Simulation summary

formula, space group, method, result
Sr2AgO2F, R-3m, r2SCAN, theoretical band gap 2.97 eV
Sc2RhAu, P4/mmm, r2SCAN, position of the reflectivity dip 470 nm; reflectance at the dip 27 %
Zn12InAl6, R-3m, r2SCAN, formation energy from the elements 0.11 eV atom⁻¹
La3PdCu2In3, P-62m, r2SCAN, formation energy from the elements -0.58 eV atom⁻¹
SrYCuS3, Pnma, r2SCAN, V_zz(Sr) 1.60 ×10²¹ V/m²; EFG asymmetry parameter η at the Sr site 0.73; Sr NQCC (absolute value) 11.8 MHz; frequency of the uppermost Sr NQR line 1.87 MHz; V_zz(Y) -1.47 ×10²¹ V/m²; EFG asymmetry parameter η at the Y site 0.93
Li3CmBi2, P-3m1, r2SCAN, NN Li–Bi separation 2.80 Å; minimum Li–Li interatomic distance 2.91 Å; d_NN(Cm–Bi) 3.27 Å
Ag9Ge2O8(NO3), P1, r2SCAN, NN N–O separation 1.25 Å; NN Ge–O separation 1.76 Å; NN Ag–O separation 2.12 Å
NpH2Cl8, C2/m, r2SCAN+rVV10 shifted to the HSE06 gap, refractive index n (λ → ∞) 1.99; clamped-ion dielectric permittivity ε(∞) 3.96; refractive index at 589 nm 2.20; long-wavelength birefringence 0.047; Δn at 589 nm 0.073; energy at which direct absorption first reaches 1 per micrometre 2.51 eV
CaScF5, Immm, r2SCAN, elastic stiffness constant C44 6.6 GPa; elastic stiffness constant C55 12.9 GPa; elastic stiffness constant C66 32.7 GPa
CuAlAsO, P4/nmm, r2SCAN, V/N 13.5 Å³/atom
Ta3V(PO4)6, P1, r2SCAN+U, V/N 14.1 Å³/atom
CuMg2GaS4, I-42m, r2SCAN, theoretical band gap 2.06 eV